Simulation summary

A sodium dopant on a strontium site in orthorhombic CaSrC2As4 (space group Pmmm) (1/4 substitution) was studied in PET-OMat-S (machine-learned potential), where its ΔE_sub equals 1.62 eV.
A bismuth dopant on a selenium site in trigonal TiSeS (space group P-3m1) (doped with 25% bismuth) was studied in PBE+D3(BJ), where its N(E) within ~0.4 eV of EF equals 0.361 states/eV per atom.
A 2D form of monoclinic Bi4SSeTe4 (space group C2/m) (1L nanosheet) was studied in PBE+D3(BJ), where its calculated band gap equals 0.94 eV.
Within DFT (PBEsol), monoclinic In4Te5S (space group Cm) is found to have a calculated band gap of 0.44 eV.